DFT results

With r2SCAN+rVV10, we obtain for Hg₂TaF₆ (P1̄) (no spin) a ρ_calc of 7.64 g/cm³ and a cohesive energy (E_coh) of 4.37 eV/atom.